First-principles data

We ran PET-OMat-S (machine-learned potential) on Ba3SrSi2S8 [No. 5] and found that its shear modulus (Hill average) is 14.26 GPa, its Young's modulus (Hill average) is 36.94 GPa, its Poisson's ratio (Hill average) is 0.295, its longitudinal speed of sound in a polycrystal is 3.805 km/s, its transverse speed of sound in a polycrystal is 2.050 km/s and its elastic Debye temperature is 223.3 K.